First-principles data

| compound | symmetry | system | method | result |
|---|---|---|---|---|
| monoclinic YScNb₃C₄ | Cm, No. 8 | -1.2% (001) biaxial strain | r2SCAN meta-GGA | longest distance from Sc to its first shell of neighbours 2.460 Å; strain normal to the (001) plane 0.681 % |
| orthorhombic GeSc₂S₂Te₂ | Imm2, No. 44 | +1.5% [010] uniaxial strain | r2SCAN meta-GGA | longest distance from Sc to its first shell of neighbours 2.967 Å; mean transverse strain -0.145 % |
| B-type Sc2O3 | C2/m | at 6 GPa | HSE06 hybrid DFT | longest distance from Sc to its first shell of neighbours 2.342 Å; change in volume -2.942 % |
| orthorhombic Sc₂S₃ (discandium trisulfide) | Fddd, No. 70 | at 0.5 GPa | HSE06 hybrid DFT | longest distance from Sc to its first shell of neighbours 2.603 Å; change in volume -0.811 % |
| monoclinic ScBiO₃ | Cc, No. 9 | at 10 GPa | DFT (PBEsol) | longest distance from Sc to its first shell of neighbours 2.084 Å; change in volume -8.034 % |
| orthorhombic YScInN₃ | Imm2, No. 44 | +1.5% [001] uniaxial strain | DFT (PBEsol) | longest distance from Sc to its first shell of neighbours 2.334 Å; mean transverse strain -0.345 % |
| orthorhombic Sc₂Cu₂Al₂InSn | Cmmm, No. 65 | - | r2SCAN meta-GGA | longest distance from Sc to its first shell of neighbours 2.939 Å |
| orthorhombic BaScCuSe₃ | Cmcm, No. 63 | +3% [100] uniaxial strain | r2SCAN meta-GGA | longest distance from Sc to its first shell of neighbours 2.798 Å; mean transverse strain -0.740 % |